YbPdGa2 [Cmcm] by DFT (r2SCAN) -> mean onsite force constant of the ytterbium atoms 84 N/m, mean onsite force constant of the palladium atoms 97 N/m, mean onsite force constant of the gallium atoms 90 N/m
Mg6Sn2Ge [Immm] by DFT (r2SCAN) -> mean onsite force constant of the magnesium atoms 63 N/m, mean onsite force constant of the tin atoms 106 N/m, mean onsite force constant of the germanium atoms 93 N/m
TiMnIrSi [F-43m] by DFT (r2SCAN) -> mean onsite force constant of the titanium atoms 255 N/m, mean onsite force constant of the manganese atoms 217 N/m, mean onsite force constant of the iridium atoms 284 N/m, mean onsite force constant of the silicon atoms 163 N/m
MgScGaO4 [Imma] by DFT (r2SCAN) -> mean onsite force constant of the magnesium atoms 184 N/m, mean onsite force constant of the scandium atoms 299 N/m, mean onsite force constant of the gallium atoms 306 N/m, mean onsite force constant of the oxygen atoms 217 N/m
CaSeO4 [I41/a] by DFT (r2SCAN) -> mean onsite force constant of the calcium atoms 102 N/m, mean onsite force constant of the selenium atoms 934 N/m, mean onsite force constant of the oxygen atoms 267 N/m
Cr4OF11 [C2] by r2SCAN+U -> mean onsite force constant of the chromium atoms 422 N/m, mean onsite force constant of the oxygen atoms 163 N/m, mean onsite force constant of the fluorine atoms 154 N/m
KMo5O13 [P21] by r2SCAN+U -> mean onsite force constant of the potassium atoms 31 N/m, mean onsite force constant of the molybdenum atoms 468 N/m, mean onsite force constant of the oxygen atoms 207 N/m
Ba2GdCl7 [P21/c] by r2SCAN+rVV10 -> mean onsite force constant of the barium atoms 66 N/m, mean onsite force constant of the gadolinium atoms 150 N/m, mean onsite force constant of the chlorine atoms 60 N/m
ZnO2 [Pa-3] by DFT (r2SCAN) -> mean onsite force constant of the zinc atoms 143 N/m, mean onsite force constant of the oxygen atoms 232 N/m
LiGaI3 [P21/m] by r2SCAN+rVV10 -> mean onsite force constant of the lithium atoms 15 N/m, mean onsite force constant of the gallium atoms 138 N/m, mean onsite force constant of the iodine atoms 57 N/m
PbTiO3 [P2/c] by DFT (r2SCAN) -> mean onsite force constant of the lead atoms 132 N/m, mean onsite force constant of the titanium atoms 541 N/m, mean onsite force constant of the oxygen atoms 194 N/m
LiSr2(CN2)I3 [Fd-3m] by DFT (r2SCAN) -> mean onsite force constant of the lithium atoms 19 N/m, mean onsite force constant of the strontium atoms 70 N/m, mean onsite force constant of the carbon atoms 856 N/m, mean onsite force constant of the nitrogen atoms 473 N/m, mean onsite force constant of the iodine atoms 41 N/m